Computed values

Compound, Space group, Case, Functional, Remark, Result
TaSi2, "P6_222, hexagonal", "random distribution of Ta on the Si sublattice, 5.8 defects per 100 lattice sites, i.e. 9% of the Si sublattice, static lattice, directionally averaged", PBEsol + Kubo-Greenwood, not checked against measurements, residual resistivity ρ0 172 uOhm cm; specific residual resistivity of the defects ρ0/c 30 μΩ cm per % of sites
Ti3Al, "P6_3/mmc, hexagonal", "anti-site disordering, degree of long-range order η = 0.75, 1 for perfect order, 0 for a random alloy, no lattice vibrations, isotropic average", r2SCAN + Kubo-Greenwood on PBEsol geometries, "not checked against measurements; unreliable and perhaps mostly an artifact, as the method gives even the perfect crystal a sizable resistivity; the host has few or slow carriers, so it may be off severalfold", residual resistivity ρ0 202 uOhm cm
WC, "P-6m2, hexagonal", "random distribution of S on the C sublattice, 11.8 defects per 100 lattice sites, i.e. 24% of the C sublattice, static lattice, directionally averaged", r2SCAN + Kubo-Greenwood on PBEsol geometries, not checked against measurements, residual resistivity ρ0 82.2 uOhm cm; specific residual resistivity of the defects ρ0/c 7.0 μΩ cm per % of sites
YAl, "Cmcm, orthorhombic", "anti-site disordering, degree of long-range order η = 0.00, 1 for perfect order, 0 for a random alloy, no lattice vibrations, isotropic average", r2SCAN + Kubo-Greenwood on PBEsol geometries, "not checked against measurements; even the perfect host changes shape in PBEsol, so it may not keep this structure; the lattice partly rebuilt itself on relaxing; a cell changed shape, which a film might not allow", residual resistivity ρ0 207 uOhm cm
Al3Sc, Pm-3m, "randomly placed interstitial N atoms, 2.9 per 100 lattice sites, atoms at rest, averaged over directions", LDA + Kubo-Greenwood on PBEsol geometries, "not checked against measurements; over 15% unsure, as the sampled cells differ", residual resistivity ρ0 42.7 uOhm cm; specific residual resistivity of the defects ρ0/c 15 μΩ cm per % of sites
Al3Hf, "I4/mmm, tetragonal", "Hf lattice sites left vacant at random, D0₂₂ structure, 6.2 defects per 100 lattice sites, i.e. 25% of the Hf sublattice, static lattice, directionally averaged", PBEsol + Kubo-Greenwood, not checked against measurements, residual resistivity ρ0 121 uOhm cm; specific residual resistivity of the defects ρ0/c 19 μΩ cm per % of sites
VSi2, "P6_222, hexagonal", "O atoms randomly occupying interstitial sites, mean over directions with stationary atoms, 3.2 defects for every 100 sites of the host lattice", PBEsol + Kubo-Greenwood, "not checked against measurements; the host has few or slow carriers, so it may be off severalfold; the interstitials may not be on their most stable site; another site could change it twofold or more", residual resistivity ρ0 135 uOhm cm; specific residual resistivity of the defects ρ0/c 43 μΩ cm per % of sites
HfN, "Fm-3m, cubic", "random distribution of Ti on the Hf sublattice, 12.0 defects per 100 lattice sites, i.e. 24% of the Hf sublattice, static lattice, directionally averaged", LDA + Kubo-Greenwood on PBEsol geometries, not checked against measurements; the extrapolation to zero broadening is over 20% unsure, residual resistivity ρ0 8.9 uOhm cm; specific residual resistivity of the defects ρ0/c 0.74 μΩ cm per % of sites
TiSi2, "Cmcm, orthorhombic", "Ti lattice sites left vacant at random, 6.1 defects per 100 lattice sites, i.e. 18% of the Ti sublattice, static lattice, directionally averaged", LDA + Kubo-Greenwood on PBEsol geometries, not checked against measurements, residual resistivity ρ0 166 uOhm cm; specific residual resistivity of the defects ρ0/c 27 μΩ cm per % of sites
Ta, Im-3m, "randomly placed interstitial H atoms, 6.0 per 100 lattice sites, atoms at rest, averaged over directions", r2SCAN + Kubo-Greenwood on PBEsol geometries, not checked against measurements, residual resistivity ρ0 4.2 uOhm cm; specific residual resistivity of the defects ρ0/c 0.70 μΩ cm per % of sites
NiAl, Pm-3m, "randomly placed interstitial N atoms, 11.8 per 100 lattice sites, atoms at rest, averaged over directions", LDA + Kubo-Greenwood on PBEsol geometries, not checked against measurements, residual resistivity ρ0 156 uOhm cm; specific residual resistivity of the defects ρ0/c 13 μΩ cm per % of sites
TaN, "Fm-3m, cubic", "random distribution of Cl on the N sublattice, 2.9 defects per 100 lattice sites, i.e. 6% of the N sublattice, static lattice, directionally averaged", PBEsol + Kubo-Greenwood, "not checked against measurements; may be somewhat high, as the method gives the perfect crystal a resistivity too; the perfect host distorts too; part may come from the host's own distortion", residual resistivity ρ0 69.2 uOhm cm; specific residual resistivity of the defects ρ0/c 24 μΩ cm per % of sites